anatase (TiO₂), Cu(Ti), charge +2, spin 5/2, about Cs symmetry, nucleus: O with 3 Ti at 1.91 to 2.01 Å, 3.78 Å from the atom with the most spin, mean of 2 alike
functional: HSE06 hybrid DFT
remark: a lower, rearranged state exists
spin-up minus spin-down p occupation in the atom's PAW sphere: 0.036 electrons

amorphous In-Zn oxide (In:Zn = 5:1), O atom (bonded to 4 In and 1 Zn; 2.96 Å from the defect) at interstitial H (charge +1; as a hydroxyl; nearest metals In at 2.4 Å, Zn at 2.5 Å, In at 2.6 Å, Zn at 2.9 Å and In at 3.2 Å)
functional: LAK on r2SCAN geometries
remark: such values missed their lab check; a learned potential made the glass
oxygen-17 quadrupolar coupling C_Q: 1.14 MHz

gaseous MoCpMe(CO)3⁻, doublet, rearranged, anion of: tricarbonyl(cyclopentadienyl)(methyl)molybdenum
functional: ωB97X-D3(BJ)
Hirshfeld charge q(Mo): 0.34 e
net Hirshfeld spin population at the Mo site: 0.59

polar o-Hf₀.₅Zr₀.₅O₂ co-doped with cation-site V (12.5%) and anion-site N (6.25%), stress-free, single Hf₁₄Zr₁₄V₄O₆₀N₄ special quasirandom structure, collective polarization reversal through the Pbcm intermediate with oxygen crossing the cation planes
functional: HSE06 on r2SCAN+rVV10 geometries
remark: not checked against measurements
ferroelectric switching barrier: 230.7 meV per formula unit

non-crystalline Si₃N₄ with 4.3 surface NH₂ and 4.3 surface NH per square nanometer, reaction BuCCH → C6H9* + H* (by C-H scission, opening one of the surface's Si-N bonds; BuCCH = 1-hexyne), supercell area of 1.16 nm²
functional: optB88-vdW//r2SCAN+rVV10
remark: not checked against measurements; its edge-sharing tetrahedra may be unusually reactive; one patch of a glass that a learned potential made; the slab has a lower form
final-state energy with products adsorbed, relative to reactants at infinite separation: -0.62 eV

gas-phase reaction InH2(OEt) → InH2(OH) + C2H4
functional: r2SCAN-D4//PBE0-D3(BJ)
remark: not checked against measurements
ΔH_rxn at 298 K: 59.0 kJ/mol

HfF₄(100) with an extra HfF₄ formula unit, reaction Hf* + 4 F* + Hhfac(g) → HfF3(hfac)(g) + HF(g) at the added Hf atom (originally bonded to 6 F), cell area 1.52 nm²
functional: r2SCAN+rVV10
remark: this method missed its lab check on which materials etch
overall ΔE per removed atom: 1.98 eV

reaction 2 MoOCl4(g) + 7 SiH2Cl2(g) → MoSi2(s) + MoO2Cl2(g) + 5 SiCl4(g) + 7 H2(g)
functional: rev-vdW-DF2
remark: this method missed its lab check, putting depositions too far uphill
electronic contribution to the reaction energy: -5.37 eV
free energy change of the reaction at 200 °C, 1 bar of each gas: -6.94 eV
free energy change of the reaction at 300 °C, 1 bar of each gas: -7.21 eV
free energy change of the reaction at 400 °C, 1 bar of each gas: -7.48 eV

SiH2(NEt2)2 adsorbed on amorphous HfO2 with 6.7 OH per nm², associative (non-dissociative) adsorption at 0.42 nm⁻²
functional: r2SCAN+rVV10
remark: one small patch, and a learned potential made the glass
net Bader charge of the adsorbate: 0.04 e
adsorption-induced vacuum level shift: -0.17 eV

gaseous Rh(Me-amd)(C2H4)2⁻, doublet, anion of: (N,N'-dimethylacetamidinato)bis(ethylene)rhodium
functional: ωB97X-D3(BJ)
largest C2H4-Rh-N angle: 113 degrees
bond angle ∠(N–Rh–N): 58 deg

N on O's site in amorphous In-Ga-Zn oxide (In:Ga:Zn = 5:1:3), at an O site originally bonded to Zn at 1.99 Å, In at 2.05 Å, In at 2.09 Å, Fermi level at the conduction band minimum, against ½N2 and ½O2
functional: DD-PBE0
remark: a learned potential made the glass; not checked against measurements, and a related check on crystals missed; one site in one model
defect formation energy E^f[X^q] for q = +1: 6.03 eV
defect formation energy E^f[X^q] for q = -1: 4.34 eV

H at an interstitial site in amorphous In-Ga-Zn oxide (In:Ga:Zn = 1:3:2 at. ratio), structure 2, 168 atoms per cell
functional: HISS + transition-state theory with r2SCAN prefactors
remark: a learned potential made the glass; the activation energy is too high, to judge by measurements
log₁₀ D_q (cm² s⁻¹), q = +1, at 100 °C: -19.6
log₁₀ D_q (cm² s⁻¹), q = +1, at 200 °C: -15.6
log₁₀ D_q (cm² s⁻¹), q = +1, at 300 °C: -13.0
log₁₀ D_q (cm² s⁻¹), q = +1, at 400 °C: -11.2

the gas-phase reaction RuCpH(CO)2 → RuH(CO)2 + Cp
functional: PBE0-D3(BJ)
r_min(Ru–C), leaving ligand, reactant: 2.256 angstrom
maximum Ru-C distance to the leaving ligand in the reactant: 2.273 angstrom
total Mayer-Wiberg bond order to the leaving ligand: 1.09
net Bader charge on the leaving group in the reactant: -0.21 e
electronic dissociation energy to unrelaxed fragments: 514 kJ/mol

t-HfO₂ (space group P42/nmc) with uncompensated vacancies on 3.12% of the O sublattice, constrained to polar-phase (001) (ε_biaxial = -2%), own most stable orientation, Hf₃₂O₆₂ per cell
functional: DFT (PBEsol)
remark: not checked against measurements
pseudocubic lattice parameter, shortest axis: 4.914 angstrom
second-longest pseudocubic lattice parameter: 5.123 angstrom
longest pseudocubic lattice constant: 5.178 angstrom

the gas-phase reaction Al(N(CH3)2)2(EtCp) → Al(cyclo[C(CH2CH2)CHCHCHCH])(N(CH3)2) + HN(CH3)2
functional: RPBE//PBE0-D3(BJ)
remark: the same calculation in ωB97M-V missed its lab check on main-group barriers; a bond opens before this saddle, over an unknown barrier
transition-state enthalpy relative to reactants at 298 K, one step: 131.6 kJ/mol

ZnEt2 adsorbed on amorphous Al2O3 with 7.2 OH per nm², associative (non-dissociative) adsorption at 0.45 nm⁻²
functional: ωB97M-V//r2SCAN+rVV10
remark: not checked against measurements; one small patch, and a learned potential made the glass; the surface is metastable, as it has a lower form; at best metastable, as a reacted form is lower in r2SCAN+rVV10
E_ads (negative for stable adsorption): -1.12 eV

wurtzite ZnO (P6₃mc, #186), C(Zn), charge state +2, off-center C, free-carrier scattering neglected, defect concentration 1×10²⁰ cm⁻³
functional: PBEsol (partly with r2SCAN force constants) + T-matrix and Boltzmann transport
remark: the same calculation in r2SCAN missed its lab check on dopants that give free carriers; the defect's scattering is probably a little low; the longest shear waves are probably too slow; rough, as an atom is too loosely held to be harmonic
mean phonon scattering rate at 0.5 THz due solely to defect-induced IFC changes: 0.47 ns⁻¹
mean phonon scattering rate at 1 THz due solely to defect-induced IFC changes: 23 ns⁻¹

w-AlN:Sc with Sc at 41.7% of cation sites, no applied stress, one SQS realization with cell contents Al₂₈Sc₂₀N₄₈, uniformly poled (one domain)
functional: r2SCAN+rVV10
remark: functionals disagree widely
d33,f (clamped film, along c): 17.15 pm/V

rutile TiO2 with 2 Sc for Ti and 1 O vacancy in 12 formula units, lowest arrangement found, stress-free, space group Pm, the ideal rutile cell's axes a ≤ b
functional: DFT-LDA
remark: not checked against measurements; the rutile cell can't hold a distortion that may lower it
unit-cell edge length a: 4.577 angstrom
lattice parameter b: 4.577 angstrom
c lattice parameter: 2.993 angstrom
cell volume per formula unit: 31.33 Å3
maximum absolute deviation of the lattice angles α, β, γ from 90°: 2.2 deg

SiMe3(OMe) adsorbed on amorphous SiO2 with 2.1 OSiMe3 and 2.1 OH per nm², associative (non-dissociative) adsorption at 0.69 nm⁻²
functional: r2SCAN+rVV10
remark: one small patch, and a learned potential made the glass
net Bader charge of the adsorbate: 0.04 e
adsorption-induced vacuum level shift: -0.30 eV

bare buckled-dimer Si(100), p(2×2) cell, following chlorine adsorption to 5.1 × 10¹⁴ cm⁻², reaction 1/2 Cl2(g) → Cl(surface), cell area 1.18 nm²
functional: rev-vdW-DF2//r2SCAN+rVV10
remark: r2SCAN+rVV10 missed its lab check on metals
mean energy of reaction for building up this coverage from zero: -2.61 eV
avg. reaction energy, initial coverage 3.4 nm⁻², final coverage as stated: -2.64 eV

Al₃Sc (Pm3̄m, #221), nitrogen trapped by the aluminum vacancy, 3 Al and 2 Sc around the N atom, energy to form the vacancy counted, N₂ gas as the N source, removed Al placed in a pure Al reservoir
functional: r2SCAN meta-GGA
remark: not checked against measurements
energy of solution ΔE_sol (ZPE not included): 0.19 eV
ZPE-corrected solution energy: 0.21 eV

gas-phase oxidative addition MoHCp(CO)2 + NH3 → MoH2(NH2)Cp(CO)2
functional: ωB97X-D3(BJ)
first reactant's Hirshfeld charge on molybdenum: 0.36 e
length of the reacting N–H bond in the second reactant: 1.01 angstrom
Mayer bond index for the N-H bond that reacts in the second reactant: 1.00
Hirshfeld charge at the N center of the second reactant: -0.33 e

Sc vacancy on the Sc/Si-terminated (001) surface of CrB-type ScSi, surface reconstruction not considered
functional: r2SCAN meta-GGA
remark: not checked against measurements
E_form^eff (T = 300 °C, vs. bulk crystal at exact stoichiometry): 1.15 eV

amorphous InGaZnO4 (cooled at 3 K/ps), O atom (bonded to 1 In, 2 Ga and 1 Zn; 2.84 Å from the defect) at an O vacancy holding two H (charge +2; as one H on metal and a hydroxyl; the missing O was bonded to 2 In, 1 Ga and 1 Zn; nearest metals Ga at 1.9 Å, Zn at 2.1 Å, In at 2.3 Å, In at 2.5 Å and Zn at 3.3 Å)
functional: r2SCAN meta-GGA
remark: such values missed their lab check; a learned potential made the glass
oxygen-17 quadrupolar coupling C_Q: -2.27 MHz
η (EFG): 0.79

electron-induced loss of a singly charged oxygen cation from gas-phase MoOF₂ leaving neutral MoF₂ and 2 free electrons
functional: r2SCAN-D4//ωB97X-D3(BJ)
remark: not checked against measurements
reaction threshold energy from thermochemistry at 0 K: 20.57 eV

wurtzite Al0.67Sc0.33N with Mg on 18.8% of the cation sites and compensating vacancies on 6.25% of the N sites, stress-free, one quasi-random Al23Sc16Mg9N45 cell
functional: r2SCAN+rVV10
effective CN of N: 3.8
mean bond length at N sites: 1.969 angstrom

clean (110) surface of molybdenum, Mo(CO)6 adsorbed on a full inhibitor layer of acetylacetone (enol) (bound by Hacac → C5H7O2* + ½ H2; 3.3 per nm²), 1.54 nm² surface unit cell, gas-phase pressure of 10 Pa
functional: transition-state theory on optB88-vdW//r2SCAN+rVV10
remark: not checked against measurements; with estimated vibrations
lg θ_eq for molecular adsorption at 250 °C, with no reactions considered: -7.8

gaseous NiOI, name: iodooxonickel
functional: B2GP-PLYP-D3(BJ)//ωB97X-D3(BJ)
remark: not checked against measurements; an electronic state is unsure; lacks the spin-orbit correction
IE_ad (rearranged cation structure): 9.26 eV

Σ13 coincidence site lattice (320)[001] symmetric tilt boundary in body-centred cubic Fe
functional: r2SCAN meta-GGA
remark: r2SCAN probably overstates its magnetism; may depend on the cell's size
radius of the largest interstitial hole, to the nearest nucleus: 2.03 angstrom

monoclinic ZrO₂, C(O)-Va(O), charge -1, spin 1/2, on the O site with 4 Zr at a mean 2.21 Å and the O site with 3 Zr at a mean 2.09 Å, about C1 symmetry, nucleus: Zr with 5 O at 2.07 to 2.32 Å and 1 C at 2.10 Å, 3.47 Å from the atom with the most spin
functional: HSE06 hybrid DFT
remark: hardly checked against measurements for such a metal; much of the isotropic part may be the PAW potential's error; the isotropic part is numerically unsure by about 3 MHz; the orbital term is left out, and may be large; the isotropic part lacks core polarization
zirconium-91 principal hyperfine coupling (smallest in magnitude): 2.08 MHz
⁹¹Zr principal hyperfine coupling constant of intermediate magnitude: 8.69 MHz
zirconium-91 principal hyperfine coupling (largest in magnitude): -16.2 MHz

reaction NH3* → NH2* + H* on Ru(0001) precovered with 1.3 dmbd per nm², 1.59 nm² cell, dmbd: 2,3-dimethylbutadiene
functional: rev-vdW-DF2
breaking N-H bond distance at the TS: 1.56 angstrom
magnitude of the TS imaginary frequency with the slab atoms held fixed: 1134 cm⁻¹
net atomic Bader charges summed over the adsorbate in the transition state: -0.29 e
ZPE correction to the forward barrier: -0.26 eV